First-principles data

Within LAK + Landauer transport, aluminum on the Sc sublattice at the Σ5 (210)[001] symmetric tilt grain boundary in L1₂-ordered Al3Sc (solute concentration per unit boundary area: 0.89 nm⁻²) (remark: the same calculation in r2SCAN missed its lab check on pure metals' clean boundaries; may not be converged) is found to have a change in specific resistance relative to the clean grain boundary of 0.17 fΩ m², a specific resistance of 1.73 fΩ m², a ⟨R⟩, average electron reflection probability of 49.8 % and a Landauer G/A of 0.2884 ×10¹⁵ S/m².
gaseous IrCl(OH) (name: chloro(hydroxo)iridium) was studied in PBE0-D3(BJ)//ωB97X-D3(BJ) (remark: not checked against measurements; not a one-electron transition, so may not be a spectrum's first strong band), where its vertical ionization energy equals 9.48 eV.
Within r²SCAN+rVV10, an isolated indium adatom on Ru(0001) at full hydrogen coverage of the fcc hollows (non-reacted adsorption configuration) (remark: this method missed its lab check) is found to have an adsorption energy relative to the isolated gas-phase atom (positive = exothermic) of 2.56 eV.
Within CCSD(T)//PBE0-D3(BJ), the gas-phase reaction ZrF4(AsH3) → ZrF4 + AsH3 (remark: not checked against measurements) is found to have a bond strength as the dissociation enthalpy at T = 298 K of 29.0 kJ mol⁻¹.
Within r2SCAN meta-GGA, an O atom (bonded to 2 In and 2 Zn; 3.81 Å from the defect) at interstitial H (charge -1; as a hydroxyl; nearest metals In at 2.5 Å, Ga at 2.6 Å, Ga at 2.7 Å, In at 2.8 Å and Ga at 2.9 Å) in am-InGaZnO4 (remark: not checked against measurements; a learned potential made the glass; metals trap two of the electrons, and in HSE06 such forms are almost never as stable as charge +1; without the cell's charged background, about 0.2 eV higher per unit of positive charge; with the core hole its sign may differ) is found to have an initial-state O 1s core-level binding energy shift relative to the O average in the defect-free film of -0.13 eV and an O 1s binding energy shift in the initial-state approximation, relative to the same atom without the defect of 0.11 eV.
Within optB88-vdW//r²SCAN+rVV10, the reaction [C6H3N3]H* + RuO4 → [C6H3N3]ORuO2(OH)* at a full inhibitor layer of benzotriazole (bound by benzotriazole → C6H4N3* + ½ H2; 4.7 per nm²) on clean copper (111) surface (slab cell with a surface area of 1.48 nm²) (remark: not checked against measurements; from a constrained structure, not a true saddle) is found to have a saddle-point energy relative to the isolated reactants of 0.12 eV.
the reaction IrCp(CO)* → Ir(CO)* + (Cp)* on Ir(211) was studied in r²SCAN+rVV10//rev-vdW-DF2 (remark: this method puts whole depositions too far uphill), where its ΔE of reaction with adsorbates at infinite separation equals -0.41 eV.
Within HSE06-D3(BJ)//r²SCAN+rVV10, the reaction AlCl3(TMEDA)* + 3 H* (on O) → Al vacancy holding 3 H + AlCl3(TMEDA)(g) (TMEDA = tetramethylethylenediamine) at a top Al atom (originally bonded to 3 O) on bare (0001) surface of α-Al2O3 (A = 1.37 nm² per surface cell) (remark: not checked against measurements; a state may be metastable) is found to have a desorption energy (E_des) of the etch product of 2.71 eV.
Within dielectric-dependent range-separated hybrid r²SCAN, the gold adatom defect on an unsupported buckled honeycomb arsenic monolayer (remark: such values missed their lab check) is found to have an E(+/0) - E_VBM of 1.06 eV, an E_CBM - E(+/0) of 2.03 eV, an ε(+1/0) − E_vac of -5.24 eV, an E(0/-) - E_VBM of 2.16 eV, an E_CBM - E(0/-) of 0.92 eV and an ε(0/-1) − E_vac of -4.13 eV.
Within optB88-vdW//rev-vdW-DF2, the reaction SiBrCl* → SiBr* + Cl* on Si-terminated TiSi(210) (axes b < c < a) (remark: not checked against measurements) is found to have a ΔE of reaction with adsorbates at infinite separation of -0.04 eV.
Within rev-vdW-DF2, the sublimation 1/2 Cu2(iPr-guan)2(s) → CuC9H20N3(g) (molecular solid, space group C2221, 2 formula units in the primitive cell) (remark: this method missed its lab check on differences between like compounds; probably too high, as the crystal has no thermal expansion or disorder) is found to have a solid-to-vapor entropy change at 1 bar and 298 K of 237 J/(mol K).
the dissociation of adsorbed CH3C(CH3)NH2 into adsorbed CH3C(CH3)NH and H on Rh(111) was studied in r²SCAN+rVV10//rev-vdW-DF2 (remark: not checked against measurements; the slab's lower magnetic state isn't used), where its ΔE of reaction with adsorbates at infinite separation equals -0.12 eV.
Within CCSD(T)//ωB97X-D3(BJ), the H⁻ + RuH(CO)2⁺ ion-pair channel of gas-phase RuH2(CO)2 under electron impact (remark: not checked against measurements) is found to have a 0 K thermochemical limit for the reaction of 9.63 eV.
Within transition-state theory on rev-vdW-DF2//r²SCAN+rVV10, the reaction O-Hf(NEtMe)3* → O-HfH(NEtMe)2* + MeN=CHMe (β-hydride elimination; following O-H* + Hf(NEtMe)4 → O-Hf(NEtMe)3* + HNEtMe; the grafted Hf is bonded to one O and one OH of the surface) on alpha-cristobalite SiO2 (101) surface, single silanol coverage 4.9 /nm² (lateral cell area of 1.63 nm²) (remark: not checked against measurements; the products lie above the transition state; the saddle may be that of another motion) is found to have a log₁₀ of the first-order rate constant for barrier crossing at 100 °C, in s⁻¹ of -7.1, a log₁₀ of the first-order rate constant for barrier crossing at 200 °C, in s⁻¹ of -2.9, a log₁₀ of the first-order rate constant for barrier crossing at 300 °C, in s⁻¹ of -0.1 and a log₁₀ of the first-order rate constant for barrier crossing at 400 °C, in s⁻¹ of 1.8.
Within r2SCAN meta-GGA, interstitial B in Mo (Im-3m) (most stable site, B next to 6 Mo) is found to have a nearest B–Mo separation of 1.99 Å and a distance from B to the nearest ideal Mo lattice site of 1.58 Å.
the gas-phase reaction HfCl(NH2)3 → HfCl(NH2)2 + NH2 was studied in a collision-limit estimate on CCSD(T)//PBE0-D3(BJ) (remark: not checked against measurements), where its common logarithm of an upper bound on the high-pressure-limit rate constant in s⁻¹ at 200 °C equals -30.5, its common logarithm of an upper bound on the high-pressure-limit rate constant in s⁻¹ at 300 °C equals -22.0 and its common logarithm of an upper bound on the high-pressure-limit rate constant in s⁻¹ at 400 °C equals -16.1.
Within rev-vdW-DF2, SiOCH3 adspecies on the Si termination of NbSi2(10-12) is found to have a q_Bader(ads) of -0.10 e, an adsorption-induced work function change at a coverage of one adsorbate per 1.53 nm² of -0.32 eV and a highest unscaled harmonic adsorbate frequency ω_max of 3033 cm^-1.
Within HISS, N on O's site in amorphous In-Ga-Zn oxide (In:Ga:Zn = 4:1:1) (at an O site originally bonded to Ga at 1.98 Å, Zn at 2.05 Å, In at 2.11 Å, In at 2.21 Å) (remark: a learned potential made the glass; not checked against measurements, and a related check on crystals missed; a single hole may be bound too weakly; one site in one model; may include the glass's own relaxation; includes a lasting rearrangement of the glass) is found to have an effective two-electron correlation energy (U_eff) of -0.95 eV.
gaseous Pt(CH3)2(CO)2 (10 Pa mixed with 100 Pa of N2) was studied in unimolecular rate theory on ωB97M-V//PBE0-D3(BJ) (remark: this method missed its lab check on main-group rates), where its log10 of the upper-bound overall first-order rate of one-step unimolecular decomposition in s⁻¹ at 100 °C equals -1.1, its log10 of the upper-bound overall first-order rate of one-step unimolecular decomposition in s⁻¹ at 200 °C equals 2.3, its log10 of the upper-bound overall first-order rate of one-step unimolecular decomposition in s⁻¹ at 300 °C equals 4.1, its log10 of the upper-bound overall first-order rate of one-step unimolecular decomposition in s⁻¹ at 400 °C equals 5.1 and its T(k_tot,upper = 0.01 s⁻¹) for one-step unimolecular decomposition equals 85 °C.
the gas-phase dissociative ionization e⁻ + AlHMeCl → AlHCl + CH3⁺ + 2 e⁻ was studied in B2GP-PLYP-D3(BJ)//ωB97X-D3(BJ) (remark: not checked against measurements), where its 0 K thermochemical limit for the reaction equals 13.23 eV.
Within rev-vdW-DF2 on r²SCAN+rVV10 geometries, a free-standing h-BN monolayer with one NO molecule on it and a four-atom pore (one N and its three neighbours removed) whose 6 edge atoms are replaced by O (remark: r2SCAN+rVV10 missed its lab check on the few such cases measured; partly strain, at r2SCAN+rVV10's lattice constant) is found to have a ΔETS for permeation (vs. free gas) of 0.59 eV.
Within scalar-relativistic MP2, the Ag–Tl pair (neutral atoms, isolated) (lowest-lying state found, measured from the free-atom dissociation limit) (remark: not checked against measurements; lacks spin-orbit coupling, which matters here) is found to have an interaction energy at a separation of 1.2 Å of 136.9 eV, an interaction energy at a separation of 1.3 Å of 89.95 eV, an interaction energy at a separation of 1.4 Å of 58.46 eV, an interaction energy at a separation of 1.5 Å of 37.56 eV, an interaction energy at a separation of 1.6 Å of 23.68 eV and an interaction energy at a separation of 1.8 Å of 8.496 eV.
an Co atom inserted into amorphous Al2O3 (in charge state +2, mean value across supercells) was studied in r2SCAN meta-GGA (remark: not checked against measurements; a learned potential made the glass), where its migration barrier over 10 Å from the lowest-energy site equals 2.75 eV.
Within r2SCAN meta-GGA, Mg and Si co-doped wurtzite GaN (8.33% and 8.33% of cation sites, respectively) ((0001) film, biaxial strain ε = -2%, one Ga40Mg4Si4N48 quasirandom cell, no domain walls) (remark: not checked against measurements) is found to have a piezoelectric constant e33 of 0.50 C/m², a piezoelectric constant e31 of -0.61 C/m², a piezoelectric constant e15 of -0.40 C/m² and an effective piezoelectric stress coefficient e31,f of a clamped film of -0.74 C/m².